First-principles data

formula & symmetry & case & functional & remark & electron work function [eV] \\
\hline
MoAlSb & - & thin film exposing the (100) face, thickness t ≈ 9 Å & vdW-DF3-opt1 & - & 4.56 \\
Ca2LaZn2Ga2 & R-3m & (11-20) surface, 4.4 Å film & r²SCAN & - & 3.12 \\
(110)-oriented tetragonal Ca4YIn5 surface & P4/mmm & 10.7-Å-thick slab & GGA-PBEsol & - & 3.33 \\
(101)-oriented ThCr2Si2-type BaRu2As2 surface & - & 11.8-Å-thick slab & WC & - & 4.21 \\
RuIr & P-6m2 & (11-20) surface, 4.1 Å film & HSE & - & 4.57 \\
(001)-oriented tetragonal Mo2IrNiGe2 surface & P-4m2 & 18.9-Å-thick slab & HSE & - & 4.15 \\
TaPt8 & I4/mmm & (001) surface, 5.9 Å film & DFT-LDA & - & 5.54 \\
Au2Ag3Zn6 & - & thin film exposing the (001) face, thickness: approx. 10 Å, indexing: ordered cell, substitution: Hg for outermost Au & HISS & - & 4.52 \\
InPd4Sb3 & - & (010) film, about 11 Å thick (on the ordered crystal's own axes), with Bi for the outermost Sb & r²SCAN & - & 4.65 \\
Sc2PdAg & Fm-3m & (110) surface, 4.7 Å film & r²SCAN+rVV10+SOC & - & 3.56 \\
UOs2 & P63/mmc & (10-10) surface, 4.7 Å film & BEEF-vdW & - & 3.88 \\
BaCo2Si2 & - & thin film exposing the (101) face, thickness: approx. 11 Å, indexing: ordered cell & HSE & - & 4.04 \\
(100)-oriented tetragonal Co3PdNi3 surface & I4mm & 5.0-Å-thick slab & GGA-PBEsol & - & 4.89 \\
(110)-oriented Heusler NbNi2Sn surface & - & 13.0-Å-thick slab & HSE12s & - & 4.62 \\
SrRhZn & P4/nmm & (100) surface, 11.2 Å film & r²SCAN+rVV10+SOC & - & 3.00 \\
(001)-oriented orthorhombic perovskite CaCrO3 surface & - & 7.8-Å-thick slab & vdW-DF-C09 & not the ground state & 4.64 \\